Simulation summary

AlN, Sc substitutional on Al complexed with the N self-interstitial (Sc_Al–N_i), charge +1, spin 1, about Cs symmetry, nucleus: N with 4 Al at 1.84 to 1.91 Å, 2.72 Å from the atom with the most spin, mean of 2 alike by DD-PBE0 on HSE06 geometries -> isotropic ¹⁴N hyperfine coupling a 2.75 MHz, axial ¹⁴N hyperfine coupling b (A∥ = a + 2b) 0.89 MHz, quadrupole coupling eQVzz/h of ¹⁴N -0.57 MHz, net spin on the atom (in its Voronoi cell) 0.029 electrons
4H-SiC, S substitutional on C complexed with interstitial N (S_C–N_i), 4H polytype, charge 0, spin 1/2, on the hexagonal site of C, about C1 symmetry, nucleus: N with 1 S at 1.59 Å and 2 Si at 1.71 to 1.73 Å, part of the defect, 3.07 Å from the atom with the most spin by r2SCAN on HSE06 geometries (remark: this charge is never the stable one; in a test radical the isotropic part was over 25% off the all-electron value) -> isotropic ¹⁴N hyperfine coupling a 0.55 MHz, axial ¹⁴N hyperfine coupling b (A∥ = a + 2b) 0.08 MHz